Calculated properties

[DFT (r2SCAN)] Mo3Co3Ge2Si2 (Pm): mean nearest-neighbour distance of Ge = 2.250 Å
[DFT-PBEsol] ordered Ge1.5Si5.5C (Cm, #8): mean nearest-neighbour distance of Ge = 2.243 Å